DFT results

| Formula | Symmetry | observed | Functional | Result |
|---|---|---|---|---|
| tetragonal MoCuGa<sub>4</sub> | I4/mmm | - | r²SCAN | mass density 6.98 g/cc; cohesive energy of the solid 3.68 eV/atom; DOS at the Fermi level 0.145 per eV per atom |
| orthorhombic Cr<sub>3</sub>BN | Cmcm | - | GGA-PBEsol | mass density 6.82 g/cc; DOS at the Fermi level 0.87 per eV per atom |
| delta-AlO(OH) | Pmn2<sub>1</sub> | density 3.533 g/cm³ (δ) | r²SCAN | mass density 3.56 g/cc; ΔE vs. competing phases 30 meV per atom; cohesive energy of the solid 5.36 eV/atom |
| TlLu(SO4)2 | P-3 | - | r2SCAN+rVV10 | mass density 5.24 g/cc; ΔE vs. competing phases 19 meV per atom; cohesive energy of the solid 5.06 eV/atom |
| SbSeI | P3m1 | SbSeI (Pnma): density 5.8 g/cm³ (single crystal) | r²SCAN | mass density 5.25 g/cc; ΔE vs. competing phases 43 meV per atom; cohesive energy of the solid 2.43 eV/atom |
| monoclinic KBiO<sub>2</sub> | C2/c | - | r2SCAN+rVV10 | mass density 6.31 g/cc; ΔE vs. competing phases -46 meV per atom; cohesive energy of the solid 3.84 eV/atom |
| B2 IrAl | - | density 13.709 g/cm³ (X-ray) | r²SCAN | mass density 13.58 g/cc; cohesive energy of the solid 6.40 eV/atom; DOS at the Fermi level 0.18 per eV per atom |
| orthorhombic Na<sub>2</sub>TiS<sub>3</sub> | Imm2 | - | r2SCAN+rVV10 | mass density 2.63 g/cc; ΔE vs. competing phases 22 meV per atom; cohesive energy of the solid 4.23 eV/atom |